Computed values

ordered Sc3Ga0.5Al0.5 in P4/mmm, #123
functional: DFT (r2SCAN)
ε′(633 nm): -5.8
imaginary part of the relative permittivity at 633 nm: 17

C9H19Cl2N3O5Pt in P-1
functional: r2SCAN+rVV10
n(C 2p) per atom summed over filled states: 2.6
normalized first moment of the occupied C 2p projected density of states about the VBM: -4.51 eV
n(O 2p) per atom summed over filled states: 4.7
normalized first moment of the occupied O 2p projected density of states about the VBM: -3.09 eV
n(Cl 3p) per atom summed over filled states: 5.4
normalized first moment of the occupied Cl 3p projected density of states about the VBM: -1.71 eV

AgCl6KMg in C2, #5
functional: r2SCAN+rVV10
me* along b: 1.6 m_0
electron effective mass along a direction 8° from [101]: 18 m_0
electron effective mass along a direction 8° from [10−1]: 33 m_0

AgMo2O8Tl3 in P-3m1, #164
functional: hybrid DFT (HSE06)
calculated band gap: 4.19 eV

Sc6Ga2ON in Fm-3m
functional: DFT (r2SCAN)
interband part of Im ε(ω) at a photon energy of 0.5 eV: 3.3
interband part of Im ε(ω) at a photon energy of 0.75 eV: 1.7
interband part of Im ε(ω) at a photon energy of 1 eV: 9.2
interband part of Im ε(ω) at a photon energy of 1.25 eV: 13
interband part of Im ε(ω) at a photon energy of 1.5 eV: 15
interband part of Im ε(ω) at a photon energy of 2 eV: 19

AlCaH6Li in P-31c, #163
functional: DFT (r2SCAN)
principal EFG component Vzz at the Li site: 0.016 ×10²¹ V/m²
ηQ(Li): 0.00
magnitude of the Li quadrupole coupling constant: 0.015 MHz
highest nuclear quadrupole resonance frequency of lithium: 0.008 MHz
principal EFG component Vzz at the Ca site: -0.74 ×10²¹ V/m²
ηQ(Ca): 0.00

Pb5S6Sn in C2/m, #12
functional: r2SCAN+rVV10
electron DOS effective mass: 0.36 m_0
effective density of states in the conduction band at room temperature: 5.5e+18 cm⁻³
spacing of the two lowest CBs: 1.05 eV
effective hole mass: 0.14 m_0
valence-band density-of-states effective mass: 0.19 m_0
VB effective density of states at room temperature: 2e+18 cm⁻³

Al5FeIr4 in P4/mmm, #123
functional: DFT (r2SCAN)
enthalpy of formation: -0.89 eV atom⁻¹